crystal, space group, system, method, calculated band gap [eV]
(010)-oriented Y2PdGe surface, "Amm2, no. 38", 3.9-Å-thick slab, r2SCAN, 0.22